Calculated properties

C₆HF₅O (Cc, No. 9), uniaxially strained by -3% along [100], zero transverse strain
functional: r²SCAN+D3(BJ)
theoretical smallest direct gap: 3.314 eV

C4H6 (C2/m), -2.25% biaxial strain in the (001) plane, other dimensions held
functional: r²SCAN+D3(BJ)
remark: doubtful
mean electron effective mass: 0.65 electron masses

HfS₅TeZr₂ (P1, No. 1), +2% equibiaxial strain in (001)
functional: HSE06+D3
theoretical band gap: 1.6 eV

intermetallic V₂Mn₃Au (P6₃/mmc, No. 194)
functional: DFT (r2SCAN)
bulk modulus: 241 GPa

intermetallic Nb₇Ru (Im3̄m, No. 229)
functional: DFT (PBEsol)
density of states within about 0.2 eV of the Fermi level: 1.050 states/eV per atom

KBiN2 (Fd-3m)
functional: DFT (LDA)
volume: 28 Å³ per atom

intermetallic ZrNi₂Al₅ (I4/mmm, No. 139)
functional: MACE-MPA-0 (machine-learned potential)
formation energy: -0.6 eV per atom

intermetallic HfTiAg₃ (P4mm, No. 99)
functional: DFT (PBEsol)
density: 10.54 g/cm³
mean distance to the nearest neighbour: 2.810 Å
lattice constant a: 3.390 Å
lattice constant c: 15.09 Å
mean distance from the Ag site to its first shell of neighbours: 2.876 Å

C₅Si₄W (R3m, No. 160)
functional: DFT (r2SCAN)
lattice constant a: 3.089 Å
lattice constant c: 39.40 Å
density: 5.451 g/cm³
mean distance to the nearest neighbour: 1.900 Å

BaSrCa2Bi2O (I4mm)
functional: MACE-MPA-0+D3(BJ) (machine-learned potential)
shear modulus (Hill average): 29.55 GPa
Young's modulus (Hill average): 72.48 GPa
elastic constant C11: 81.36 GPa
elastic constant C12: 32.80 GPa
elastic constant C13: 21.86 GPa
elastic constant C33: 82.17 GPa

intermetallic MoPtGa (Cmmm, No. 65), [100] axis strained uniaxially by -1%
functional: DFT (r2SCAN)
lattice constant a: 3.838 Å
lattice constant b: 11.79 Å
lattice constant c: 4.041 Å
density: 13.10 g/cm³
mean distance to the nearest neighbour: 2.606 Å
shortest distance from Mo to its first shell of neighbours: 2.511 Å

MoWCoNi2Si4 (C2), at 16 GPa
functional: DFT (r2SCAN)
density of states within about 0.4 eV of the Fermi level: 0.423 states/eV per atom

chalcopyrite zinc tin arsenide (I4̄2d, No. 122), -1.5% equibiaxial strain in (001)
functional: DFT (PBEsol)
theoretical band gap: 0.0 eV
experiment: unstrained ZnSnAs2 (I-42d): band gap 0.7 eV

SNF3 (Pnma)
functional: DFT (LDA)
remark: doubtful: it includes the strain energy of another functional's geometry
formation energy: -1.0 eV per atom

full-Heusler Co₂FeSi, under +1.8% shear between [001] and [110]
functional: DFT (LDA)
remark: doubtful: the average over energy may be far from the value at the Fermi level itself, and can even change the other way
density of states within about 0.2 eV of the Fermi level: 1.401 states/eV per atom

intermetallic FeIn₅ (I4/mcm, No. 140)
functional: DFT (PBEsol)
lowest optical phonon at the zone centre (negative if imaginary): 36.74 cm⁻¹

Ga5N3As2 (C2)
functional: hybrid DFT (HSE06)
onset of strong absorption (10 per μm): 3.015 eV
reflectance at 589 nm: 26.33 %
refractive index at 589 nm: 3.096
extinction coefficient at 589 nm: 0.183
refractive index at 193 nm: 2.731
extinction coefficient at 193 nm: 2.146

CHfNbS (P6₃mc, No. 186)
functional: DFT (LDA)
remark: doubtful: it includes the strain energy of another functional's geometry
energy relative to the P-6m2 order: 0.062 meV/atom

intermetallic Ag₄Au₅Mn (P2/m, No. 10)
functional: WC
remark: not the ground state
theoretical band gap: 0.0 eV

intermetallic MoIrNi (P2₁/m, No. 11)
functional: MACE-MPA-0 (machine-learned potential)
shear modulus (Hill average): 116.5 GPa
Young's modulus (Hill average): 303.8 GPa
Poisson's ratio (Hill average): 0.304
longitudinal speed of sound in a polycrystal: 5.421 km/s
transverse speed of sound in a polycrystal: 2.877 km/s
elastic Debye temperature: 400.6 K

Pb4Zn2Se3Te3 (C2/m), at 1.5 GPa
functional: hybrid DFT (HSE06)
theoretical band gap: 0.6 eV

ordered In₀.₄Ga₀.₂Al₀.₄Sb (I4̄m2, No. 119)
functional: PET-OMAD-S (machine-learned potential)
elastic constant C44: 30.99 GPa
Poisson's ratio (Hill average): 0.282
Vickers hardness (empirical estimate): 3.560 GPa
longitudinal speed of sound in a polycrystal: 3.889 km/s
transverse speed of sound in a polycrystal: 2.142 km/s
elastic Debye temperature: 226.0 K

intermetallic Zr₂Ti₂Au (Cmmm, No. 65)
functional: DFT (PBEsol)
volume: 19 Å³ per atom

CdCl₂O₂Pb₂ (C2/m, No. 12)
functional: rev-vdW-DF2
formation energy: -1.3 eV per atom

barium lanthanum tantalum oxide Ba₂LaTaO₆ (C2/m, No. 12), uniaxially strained by +1% along [100], zero transverse strain
functional: DFT (PBEsol)
theoretical band gap: 3.6 eV

SnO (tin monoxide) (Cmce, No. 64)
functional: DFT (LDA)
hole mass (harmonic mean over directions): 0.722 m_e

cesium indium chromium iodide Cs₂InCrI₆ (Fm3̄m, No. 225)
functional: hybrid DFT (HSE06)
remark: not the ground state
net magnetic moment: 0.3 μB per atom

intermetallic Rh₇Ag (Fm3̄m, No. 225)
functional: PBEsol+DMFT
largest lasting moment of a d shell in the paramagnet: 0.189 μB
largest instantaneous moment of a d shell: 1.342 μB
mass enhancement of the quasiparticles: 1.270

Pd4Al (I4/m), on the lattice of Ni4Al
functional: LAK
density of states within about 0.2 eV of the Fermi level: 0.370 states/eV per atom

ordered Sn₀.₅Si₀.₅N (P6̄m2, No. 187)
functional: r²SCAN+rVV10
density of states within about 0.2 eV of the Fermi level: 0.479 states/eV per atom
mean Fermi velocity: 4.225 10⁵ m/s

NpSO5, sheet, +1.2% biaxial strain in its plane
functional: DFT (PBEsol)
largest spin moment on one atom: 0.768 μB
energy relative to the unstrained cell: 1.223 meV/atom
mean in-plane stress, positive in tension: 0.557 N/m

Hg₂SeTe₂Zn (P3m1, No. 156), at a pressure of 2 GPa
functional: r²SCANh
theoretical band gap: 0.2 eV